{"compound": "fourth transition state in the aqueous cleavage of the Ge-O bond of Ge(OH)-OGeOH (a cluster model of GeO) by acid hydrolysis with H3O⁺", "system": "3 further explicit waters, etchant at 1 mol/L, associative path; at this point: Ge-O breaks", "method": "B3LYP-D4/C-PCM", "germanium–oxygen separation along the bond to the leaving group [Å]": 2.688, "magnitude of the imaginary vibrational frequency [cm-1]": 54}
{"compound": "first transition state in the aqueous cleavage of the Ge-O bond of Ge(OH)F2-OSiH3 (a cluster model of SiGe's oxide) by OH⁻", "system": "3 further explicit waters, etchant at 1 mol/L, associative path; at this point: Ge-O forms", "method": "B3LYP-D4/C-PCM", "germanium–oxygen separation along the bond to the leaving group [Å]": 1.766, "magnitude of the imaginary vibrational frequency [cm-1]": 43, "Ge-O distance (forming bond) [Å]": 2.688, "angle θ between the incipient bond and the bond to the leaving group (LG) [°]": 79}